PW91 predicts that monoclinic RuPdSi2 (space group P21/m, #11) (+1% biaxial strain in the (001) plane) has a computed VBM–CBM gap of 0.00 eV.